Ba₃MnFeO₅(OH)₂ (space group P1, No. 1) | r2SCAN+rVV10 | E_f: -2.32 eV per atom